Y4N2O3 [C2/m]
functional: GGA-PBEsol
total (electronic + ionic) dielectric constant: 20

Be4ZnS5 [R3m]
functional: r²SCAN
V/N: 15 Å³/atom

LuRhH6 [R-3m]
functional: GGA-PBEsol
second-order elastic constant C13: 51.95 GPa
second-order elastic constant C33: 142.7 GPa
second-order elastic constant C44: 38.49 GPa
Poisson's ratio from the Hill-averaged bulk and shear moduli: 0.263
longitudinal wave velocity of the polycrystalline aggregate: 4.480 km/s
speed of sound (shear waves, polycrystal): 2.539 km/s

Sn2Si2CGe3 [Pmm2]
functional: AM05
density of states within about 0.2 eV of the Fermi energy: 0.151 states/eV per atom